Simulation summary

GGA-PBE run on YSbF₈ in P2/m, #10 finished: calculated band gap = 4.23 eV
GGA-PBE run on Ru₂VTa in Fm3̄m, #225 finished: calculated band gap = 0.00 eV
r²SCAN run on ThP₇ in P2₁2₁2₁, #19 finished: calculated band gap = 0.00 eV
r²SCAN run on VNiNa₂F₇ in Imma, #74 finished: calculated band gap = 1.04 eV
r2SCANh run on Ra2LaBiO6 in R3 finished: calculated band gap = 3.05 eV
r²SCAN run on La5Pb3 in P63/mcm finished: calculated band gap = 0.00 eV
an optimally tuned hybrid with spin-orbit coupling run on BaNaAs in Pnma, #62 finished: calculated band gap = 1.88 eV
HSE run on PtBa₃C₂ in R3̄, #148 finished: calculated band gap = 0.00 eV